r²SCAN+rVV10 predicts that Dy₂NH₂ [P3̄m1, no. 164] has a volume of 12 Å³/atom.

r²SCAN gives HgTi₂O [P3̄m1, no. 164] (remark: the magnetic order is undecided) a largest atomic moment of 0.07 μB, a magnetisation of 0.02 T, a size of the spin polarisation at Fermi level of 2 % and a lead of parallel spins over the best other order of 0.0 meV per magnetic atom.

r²SCAN predicts that the (014) surface of Cu7Ag [Pmmm] has a work function of 4.8 eV.

r²SCAN predicts that Sn₃Th₂Y₃ [P6₃/mcm, no. 193] has a net magnetic moment of 0.0 μB/atom.